Computed values

detailed balance with unit sticking on optB88-vdW//rev-vdW-DF2 gives cyclo-CH₂CH₂CH₂CH₂CHCH adsorbed on Mo(110) (remark: the same calculation in rev-vdW-DF2 missed its lab check on binding energies) a log10 k_des (s⁻¹) at 200 °C of 0.0, a log10 k_des (s⁻¹) at 300 °C of 3.1 and a log10 k_des (s⁻¹) at 400 °C of 5.2. optB88-vdW//rev-vdW-DF2 predicts that the reaction Rh(cod)Cp(g) + 69/2 O3(g) → Rh(s) + 13 CO2(g) + 69/2 O2(g) + 17/2 H2O(g) (cod: 1,5-cyclooctadiene) (remark: this method missed its lab check, putting depositions too far uphill) has an electronic reaction energy ΔEr of -118.93 eV, a ΔG_rxn (200 °C, each gas at 1 bar) of -132.75 eV, a ΔG_rxn (300 °C, each gas at 1 bar) of -135.75 eV and a ΔG_rxn (400 °C, each gas at 1 bar) of -138.69 eV. r2SCAN predicts that an In atom (bonded to 6 O; 3.54 Å from the defect) at an O vacancy holding one H (charge +1; as H on metal; the missing O was bonded to 3 In and 1 Ga; nearest metals Ga at 1.9 Å, In at 2.2 Å, In at 2.4 Å, In at 2.6 Å and Zn at 3.3 Å) in amorphous InGaZnO4 of low density (5.53 g/cm³) (remark: not checked against measurements; a learned potential made the glass; includes a lasting rearrangement of the glass; without the cell's charged background, about 0.2 eV higher per unit of positive charge; with the core hole its sign may differ) has an In 1s BE shift (initial state only) vs. mean In BE of the defect-free film of 0.04 eV and an In 1s binding energy shift in the initial-state approximation, relative to the same atom without the defect of 0.15 eV. transition-state theory on rev-vdW-DF2//r²SCAN+rVV10 predicts that the reaction O-[C8H11O2Si]* + MoCl5 → O-MoCl4* + [C8H11O2Si]Cl at a full inhibitor layer of trimethoxy(phenyl)silane (bound by SiPh(OMe)3 + H* → SiC8H11O2* + CH4O; 2.1 per nm²) on amorphous SiO₂ with 4.1 OH/nm² (in-plane cell area 1.45 nm², pressure of the gas 10 Pa) (remark: not checked against measurements; an unconfirmed saddle; one patch of a glass that a learned potential made; the slab has a lower form; with estimated vibrations) has a log10(k/s⁻¹) from the adsorbed state at 400 °C of -4.1. r2SCAN gives interstitial Na at the Si core of the basal 30° Shockley partial in SiC [P63mc] (4H polytype, Burgers vector 1/3⟨1-100⟩, line along ⟨11-20⟩, glide plane (0001), core structure: glide set, with its core atoms paired along the line, one defect per 12.3 Å of line) (remark: this method missed its lab check in Si) a dislocation binding energy for a Fermi level 0.44 eV above the valence band maximum, positive if attractive of 2.63 eV and a dislocation binding energy for a Fermi level 2.44 eV above the valence band maximum, positive if attractive of 2.63 eV. PBE0-D3(BJ)//ωB97X-D3(BJ) gives the formation of the NH₂⁺/GeCl₃⁻ ion pair in electron collisions with free GeCl₃(NH₂) molecules (remark: not checked against measurements) a thermodynamic threshold (T = 0 K) of 10.77 eV. rev-vdW-DF2 predicts that atomic phosphorus incorporated interstitially just below the (0001)-oriented Ru surface (P: 1.7 at./nm², strongest-binding site 2.15–4.3 Å deep) has a largest host-lattice atomic displacement u_max of 0.56 angstrom and an E_strain(host) of 4.08 eV. HSE06-D3//r²SCAN+rVV10 gives O₂ on a suspended single layer of WS₂ (adsorbed without dissociation, 0.72/nm²) (remark: not checked against measurements) a ΔE_ads (negative means binding) of -0.12 eV. RPBE on r²SCAN+rVV10 geometries predicts that one Sb atom on free-standing monolayer 1H-WSe2 with one W vacancy (remark: the same calculation in r2SCAN+rVV10 missed its lab check) has a maximum binding energy over all sites, relative to the free atom (positive = bound) of 2.57 eV, a transition-state energy for penetration relative to the free atom of -0.18 eV, a ΔE_min (ref. adatom on pristine sheet) of -2.65 eV and an ETS for penetration vs. adatom on the pristine sheet of -0.26 eV. scalar-relativistic Hartree-Fock predicts that a pair of neutral Rh and Bi atoms in vacuum (lowest electronic state found, relative to the separated-atom limit) (remark: not checked against measurements; lacks spin-orbit coupling, which matters here) has an interatomic potential at 2 Å of 4.909 eV, an interatomic potential at 2.2 Å of 1.884 eV and an interatomic potential at 2.4 Å of 0.478 eV. RPBE predicts that a vacant Si site in pentatungsten trisilicide (W₅Si₃) [I4/mcm] (remark: the same calculation in r2SCAN missed its lab check on diffusion in compounds) has an effective E_f of the defect in stoichiometric material at 300 °C of 0.57 eV. rev-vdW-DF2 predicts that tBuOH adsorbed on Ir(111), with a quarter layer of O in fcc hollows (2×2) (coverage 0.98 per nm², intact) has a d_min(O_ads-Ir_surf) of 2.25 angstrom.